Computed values

AgLi2Na2Cl3Br2 (space group #44)
functional: PBE0
remark: doubtful: it includes the strain energy of another functional's geometry
ΔH_mix relative to Na4AgCl3Br2 (Immm) and Li4AgCl3Br2 (Immm): 14.25 meV/atom